Calculated properties

Crystal, Space group, Case, Functional, Remark, Result
δ-Pd2Al3(0001), -, film 20.9 angstroms in thickness, r²SCAN, -, DOS within ~0.2 eV of E_F 0.214 states/eV per atom
W2MoSi6(001), #21, film 13.2 angstroms in thickness, HSE06+D3(BJ)-ATM, -, calculated energy gap 0.00 eV
LaZnSbO, #129, "neutral zinc monovacancy, pure-element reservoirs, 32-atom supercell", PBE+D3(BJ), doubtful: it includes the strain energy of another functional's geometry, formation energy 0.48 eV
Pt3Al7, #229, -, LDA, "doubtful: the k-mesh, or the interpolation on it, may be too coarse", DOS within ~0.4 eV of E_F 0.257 states/eV per atom
ordered Sn0.5Si1.5GeC, #156, -, PBE+D3, -, DOS within ~0.4 eV of E_F 0.119 states/eV per atom
Ni5Pd3Ag2Cu2In4, #8, -, r²SCAN, -, formation energy from the elements -0.12 eV/atom
Ru2Pt, Immm, "Pd substituting for Ru, 1 in 18", GGA-PBEsol, -, DOS within ~0.4 eV of E_F 0.980 states/eV per atom
ordered Sn0.2Si0.7Ge0.1, #8, -, r²SCAN, -, formation energy from the elements 0.09 eV/atom